First-principles data

Within r2SCAN, ScAuZn [Immm, orthorhombic] is found to have an unsigned quadrupole coupling constant (QCC) of Au of 550 MHz and a highest-frequency Au NQR line of 275 MHz.

Zr$_{2}$OsPdSb$_{2}$ [I-42d, tetragonal] was studied in r2SCAN, where its unsigned quadrupole coupling constant (QCC) of Os equals 25.8 MHz and its highest-frequency Os NQR line equals 12.9 MHz.

Within r2SCAN, Rb$_{3}$Na$_{2}$IrO$_{6}$ [C2/m, monoclinic] is found to have an unsigned quadrupole coupling constant (QCC) of Ir of 126 MHz and a highest-frequency Ir NQR line of 66.8 MHz.

Within r2SCAN, SrHgO$_{2}$ [R-3m, rhombohedral] is found to have an unsigned quadrupole coupling constant (QCC) of Hg of 734 MHz and a highest-frequency Hg NQR line of 367 MHz.

Within r2SCAN, NiRh$_{2}$Ir [P4mm, tetragonal] is found to have an unsigned quadrupole coupling constant (QCC) of Ir of 94.3 MHz and a highest-frequency Ir NQR line of 47.1 MHz.

Rb6OCl3 [R-3c] was studied in r2SCAN+rVV10, where its unsigned quadrupole coupling constant (QCC) of O equals 0.181 MHz, its highest-frequency O NQR line equals 0.054 MHz, its Cl-site V$_{zz}$ equals -0.59 ×10²¹ V/m², its EFG asymmetry (Cl) equals 0.28, its unsigned quadrupole coupling constant (QCC) of Cl equals 1.16 MHz and its highest-frequency Cl NQR line equals 0.586 MHz.

Within r2SCAN, AcRhSbO$_{6}$ [P-31c, trigonal] is found to have an unsigned quadrupole coupling constant (QCC) of Sb of 99.8 MHz, a highest-frequency Sb NQR line of 29.8 MHz, an O-site V$_{zz}$ of -9.45 ×10²¹ V/m², an EFG asymmetry (O) of 0.65, an unsigned quadrupole coupling constant (QCC) of O of 5.85 MHz and a highest-frequency O NQR line of 1.64 MHz.

Within r2SCAN, CoAuAl$_{2}$ [P4/mmm, tetragonal] is found to have an unsigned quadrupole coupling constant (QCC) of Au of 159 MHz and a highest-frequency Au NQR line of 79.7 MHz.

Within r2SCAN, CuAuSe$_{3}$S [P2$_{1}$/m, monoclinic] is found to have an unsigned quadrupole coupling constant (QCC) of Au of 340 MHz and a highest-frequency Au NQR line of 171 MHz.

Within r2SCAN, EuIr$_{4}$B$_{4}$ [P4$_{2}$/n, tetragonal] is found to have an unsigned quadrupole coupling constant (QCC) of Ir of 223 MHz and a highest-frequency Ir NQR line of 123 MHz.

Within r2SCAN, CaNi$_{4}$Ir [Cmmm, orthorhombic] is found to have an unsigned quadrupole coupling constant (QCC) of Ir of 357 MHz and a highest-frequency Ir NQR line of 188 MHz.

Within r2SCAN, ZrIrZn [Cmcm] is found to have an unsigned quadrupole coupling constant (QCC) of Ir of 46.1 MHz and a highest-frequency Ir NQR line of 23.1 MHz.

Within r2SCAN+rVV10, Hg2HfCl5 [P-1] is found to have an unsigned quadrupole coupling constant (QCC) of Hf of 2804 MHz and a highest-frequency Hf NQR line of 596 MHz.

NiIr$_{2}$ [P-3m1, trigonal] was studied in r2SCAN, where its unsigned quadrupole coupling constant (QCC) of Ir equals 44.5 MHz and its highest-frequency Ir NQR line equals 22.3 MHz.

Within r2SCAN, YbRuIrGe$_{2}$ [I-4m2, tetragonal] is found to have an unsigned quadrupole coupling constant (QCC) of Ir of 237 MHz and a highest-frequency Ir NQR line of 118 MHz.

CoIr$_{2}$ [P-3m1, trigonal] was studied in r2SCAN, where its unsigned quadrupole coupling constant (QCC) of Ir equals 51.5 MHz and its highest-frequency Ir NQR line equals 25.7 MHz.